DFT results

## the reaction Al(CH3CH(CH2)CH3)(acac)* → Al(acac)* + CH3CH(CH2)CH3* on Al/Cu-terminated η2-CuAl(001) (axes b < c < a), acac: acetylacetonate
harmonic transition-state theory on RPBE//rev-vdW-DF2 results
remark: the barrier may be too low, as DFT didn't follow the whole path; a much lower path may exist
log10 of the forward rate constant in s⁻¹ at 200 °C: -1.5
log10 of the forward rate constant in s⁻¹ at 300 °C: 1.2
log10 of the forward rate constant in s⁻¹ at 400 °C: 3.2
common logarithm of the rate constant of the back reaction in s⁻¹ per site, at 300 °C and unit coverages: 6.1

## gallium arsenide, Pd substitutional on Ga (PdGa), lowest-energy configuration for each charge state
HSE06 hybrid DFT results
remark: the spin is unsure
elastic dipole P at charge 0, with Pij = P δij (positive for expansion of the host): 0.0 eV

## reaction Ru(acac)3(g) + 23/2 O3(g) → Ru(s) + 15 CO2(g) + 21/2 H2O(g), acac: acetylacetonate
RPBE//rev-vdW-DF2 results
remark: this method missed its lab check, putting depositions too far uphill
electronic reaction energy ΔEr: -88.16 eV
reaction free energy at 200 °C with each gas at 1 bar: -96.54 eV
reaction free energy at 300 °C with each gas at 1 bar: -98.35 eV
reaction free energy at 400 °C with each gas at 1 bar: -100.13 eV

## wurtzite AlN (P63mc), W on Al's site, net spin 3 μB at charge 0 and 4 μB at charge -1
DD-r2SCAN results
remark: the spin is unsure
(0/1-) thermodynamic transition level above the valence band edge: 5.05 eV
(0/1-) thermodynamic transition level below the conduction band edge: 1.60 eV

## interstitial C near the a-Al2O3/a-InGaZn4O7 interface, 5.5 Å into the amorphous Al2O3 from interface 2, bonded to 1 Al + 2 O at charge +2, Fermi level at the VBM of amorphous InGaZn4O7, against graphite
HISS results
remark: one site in one model; not converged with the cell's size; not checked against measurements
E_f (q = +2): -3.83 eV

## In2O3 with an amorphous structure, O atom (bonded to 4 In; 3.41 Å from the defect) at interstitial H (charge -1; as a hydroxyl; nearest metals In at 2.6 Å, In at 2.7 Å, In at 2.7 Å, In at 2.9 Å and In at 3.5 Å)
LAK on r2SCAN geometries results
remark: such values missed their lab check; a learned potential made the glass; it may ionize in a larger cell; metals trap two of the electrons, and in HSE06 such forms are almost never as stable as charge +1; includes a lasting rearrangement of the glass
¹⁷O QCC (C_Q): -1.33 MHz

## β-Si3N4(0001) with 6.0 NH2 and 6.0 NH per nm², band of the N-H stretch of hydrogen-bonded NH bonded to two Si (the lower in wavenumber of 2 such; one mode per cell) at the reacting site after the step N-H* + SiCl4 → N-SiCl3* + HCl, 1.5 nm² cell
r2SCAN+rVV10 results
remark: not checked against measurements; the product may have lower forms
surface-normal component of the infrared intensity per cell: 150 km/mol

## SiC (F-43m), interstitial Al at the C core of the Lomer edge dislocation, Burgers vector 1/2⟨110⟩, line along ⟨110⟩, glide plane (001), core structure: 5/7 ring, one defect per 12.3 Å of line
HSE06 on r2SCAN geometries results
remark: not checked against measurements; the crystal between the cell's cores is strongly sheared
ground-state charge of the core-segregated defect with EF at the middle of the band gap: 3 e
most stable charge state in the bulk with the Fermi level at mid-gap: 3 e
Fermi level above the bulk VBM at which the defect at the core changes between charge states +3 and -1: 1.37 eV

## adsorbate-free Cu (111) facet, F atom (bonded to Ga) of intact adsorbed GaF3, areal coverage of 1.14 per square nanometer
r2SCAN on r2SCAN+rVV10 geometries results
net Bader charge of the fluorine atom in the ground state: -0.71 e
QTAIM charge of F in the presence of the core hole, including the hole's charge: 0.00 e
Bader electrons gained by the adsorbate upon core-hole creation (overestimates the charge transfer): 0.68

## amorphous In-Ga-Zn oxide (In:Ga:Zn = 1:2:1), Ga atom (bonded to 4 O; 2.70 Å from the defect) at interstitial H (charge -1; as H on metal; nearest metals Ga at 1.6 Å, Ga at 2.7 Å, Zn at 2.7 Å, Zn at 3.0 Å and Zn at 3.3 Å)
LAK on r2SCAN geometries results
remark: such values missed their lab check; a learned potential made the glass; usually not the lowest form at this charge
C_Q (e²qQ/h) of ⁷¹Ga: 17.2 MHz

## amorphous HfO2 with a surface OH density of 6.7 nm⁻², C atom (bonded to 2 H and 2 F) of intact adsorbed CH2F2, areal coverage of 0.84 per square nanometer
r2SCAN+rVV10 results
remark: one small patch, and a learned potential made the glass
d_C-H: 1.09 angstrom
min. C-F bond distance: 1.36 angstrom
length of the longest carbon–fluorine bond: 1.39 angstrom
Δz above the uppermost heavy atom of the adsorbate-free surface: -1.1 angstrom

## Sn substituting for Si at the (131) twin boundary in C54 TiSi2, 1.37 solute atoms per nm², with a the shortest axis and c the longest
RPBE results
remark: not checked against measurements
segregation energy at the most favorable site relative to the corresponding bulk TiSi2 site, negative if segregating: -0.13 eV